DFT results

* monoclinic Mo3TaCN (space group Cm): DFT-r2SCAN ΔHf -0.31 eV/atom
* AgCNS (space group R3m), +1.5% uniaxial strain along [1-100]: DSH calculated minimum direct band gap 5.275 eV
* tetragonal InCu2Ta2 (space group I4/mmm): DFT-PBEsol calculated band-gap energy 0.00 eV
* tetragonal ZrHf2C2N (space group I4mm): HISS+SOC calculated band-gap energy 0.00 eV
* monoclinic RuKO3 (space group P21/m): TPSS (remark: doubtful: it includes the strain energy of another functional's geometry) ΔHf -1.19 eV/atom
* monoclinic Ga2Na2OSe3 (space group C2), +1% axial strain in the [010] direction: GLLB-SC calculated minimum direct band gap 3.712 eV
* MnPd2Ga (space group Fm-3m): optB86b-vdW ΔHf -0.42 eV/atom [experiment: formation enthalpy = -218 kJ/mol (L21)]
* orthorhombic AuIrWV (space group Pmmm): r²SCAN+rVV10 calculated band-gap energy 0.00 eV